Formula  Symmetry  System  Method  Remark  Result
hexagonal La2O3  P-3m1  Br migration by the interstitial mechanism, path: the lowest for long-range travel within one plane, charge -1  DFT (r2SCAN)  a rival form or path lies close; not checked against measurements  migration barrier at a hydrostatic volume change of -1.5% 1.078 eV; migration barrier at a hydrostatic volume change of +1.5% 1.005 eV; migration barrier at -2% biaxial strain in the (001) plane 0.750 eV; migration barrier at +2% biaxial strain in the (001) plane 1.279 eV; migration barrier at -1% strain under uniaxial stress along [100] in the most favourable orientation 0.880 eV; migration barrier at +1% strain under uniaxial stress along [100] in the most favourable orientation 0.976 eV
zinc-blende aluminium arsenide  -  Vac_Al-mediated La_Al diffusion, path: the lowest for long-range travel, charge -3  DFT (r2SCAN)  not checked against measurements  migration barrier at a hydrostatic volume change of -1.5% 2.426 eV; migration barrier at a hydrostatic volume change of +1.5% 2.502 eV; migration barrier at -2% biaxial strain in the (001) plane in the most favourable orientation 2.395 eV; migration barrier at +2% biaxial strain in the (001) plane in the most favourable orientation 2.432 eV; migration barrier at -1% strain under uniaxial stress along [110] in the most favourable orientation 2.441 eV; migration barrier at +1% strain under uniaxial stress along [110] in the most favourable orientation 2.462 eV
WC-type tantalum mononitride  -  Vac_N-mediated P_N diffusion, path: the lowest for long-range travel within one plane  DFT-PBEsol  a rival form or path lies close; a doubtful electronic state; not checked against measurements  migration barrier at a hydrostatic volume change of -1.5% 4.567 eV; migration barrier at a hydrostatic volume change of +1.5% 4.494 eV; migration barrier at -2% biaxial strain in the (001) plane 4.663 eV; migration barrier at +2% biaxial strain in the (001) plane 4.330 eV; migration barrier at -1% strain under uniaxial stress along [100] in the most favourable orientation 4.477 eV; migration barrier at +1% strain under uniaxial stress along [100] in the most favourable orientation 4.474 eV
alpha-Ti  P63/mmc  He migration by the interstitial mechanism, path: the lowest for long-range travel  DFT-PBEsol  a rival form or path lies close; this method missed its lab check  migration barrier at a hydrostatic volume change of -1.5% 0.334 eV; migration barrier at a hydrostatic volume change of +1.5% 0.330 eV; migration barrier at -2% biaxial strain in the (001) plane 0.326 eV; migration barrier at -1% strain under uniaxial stress along [100] in the most favourable orientation 0.306 eV; migration barrier at +1% strain under uniaxial stress along [100] in the most favourable orientation 0.292 eV